First-principles data

| compound | symmetry | case | method | remark | result |
|---|---|---|---|---|---|
| Ca₂NdAg₂ | P4/mbm | - | r²SCAN, for its lowest face | - | surface energy γ 0.75 J m⁻²; work function Φ 3.11 eV |
| CoNiSi | P6₃/mmc | - | r2SCAN meta-GGA | - | net magnetization 0.00 Bohr magnetons per atom |
| CsLiY₂Ge₂S₆ | R3̄ | - | r²SCAN+rVV10 | - | formation energy -1.43 eV per atom |
| Ce2Mn2C3 | C2/m | - | DFT (PBEsol) | - | calculated density 7.79 g/cc; density of states at the Fermi level 1.21 per eV per atom |
| BeAl₂SiN₄ | Pmn2₁ | - | r²SCAN, averaged at 300 K, over all directions | - | mean hole effective mass mh* 1.19 m0 |
| Y₃Cu₅ | Cmcm | - | r2SCAN meta-GGA | - | computed band gap Eg 0.00 eV |
| La₂Ni₃PdSb₄ | P4/nmm | - | r2SCAN meta-GGA | - | volume per atom 20.8 Å3/atom |
| MgHg₂CdTe₄ | I4̄2m | v_{Cd}⁰ | r²SCAN+rVV10 | - | vacancy-induced change in total magnetic moment 0.00 μB |
| Ba₆Sr₂₀MgO₂₆ | I4mm | - | r2SCAN meta-GGA | - | net magnetization 0.00 Bohr magnetons per atom |
| HfTe3O8 | Ia-3 | - | r2SCAN meta-GGA | - | formation energy -1.77 eV per atom |
| MgBe₃Te₂Se₂ | Pmn2₁ | - | r²SCAN+rVV10 | - | volume per atom 21.9 Å3/atom |
| lanthanum hafnate pyrochlore | - | - | HSE06 hybrid DFT | - | formation energy -3.69 eV per atom |
| wurtzite gallium nitride(112̄0) surface | P6₃mc | - | r2SCAN meta-GGA | - | surface energy σ 1.96 J m⁻² |
| Cs₂RbTeF | Imma | - | r2SCAN meta-GGA | - | volume per atom 37.9 Å3/atom |
| SmPS₄ | I4₁/acd | - | HSE06 hybrid DFT | 4f levels left out | computed minimum direct band gap 3.28 eV |
| Mg₂RhV₃O₈ | R3̄m | - | r2SCAN meta-GGA | - | modulus of elasticity in shear 64 GPa; modulus of elasticity in tension 172 GPa |
| Na₂Sr₃LaCuZn₄GeSi₄ | R3m | - | r²SCAN+rVV10 | - | computed band gap Eg 0.00 eV |
| trirutile nickel tantalate | - | - | r²SCAN+U | - | frequency of the lowest Γ-point optical mode 28 cm⁻¹ |
| Zn23Be2S24 | Cm | neutral Zn vacancy | r2SCAN meta-GGA | - | vacancy-induced change in total magnetic moment 0.00 μB |
| BaLa₂O₂N | P3̄m1 | - | r²SCAN+rVV10 | - | K0 116 GPa |
| Ca₃Pd₁₅Bi₂ | P6̄m2 | - | r2SCAN meta-GGA | - | modulus of elasticity in shear 35 GPa; modulus of elasticity in tension 96 GPa |
| Ca6Y2O9 | P-3m1 | - | HSE06 hybrid DFT | - | computed band gap Eg 5.22 eV |
| Li3Mg2NbO6 | C2/m | - | HSE06 hybrid DFT | - | net magnetization 0.00 Bohr magnetons per atom |
| HfCd(001) surface | P4/nmm | - | r2SCAN meta-GGA | - | work function Φ 3.55 eV |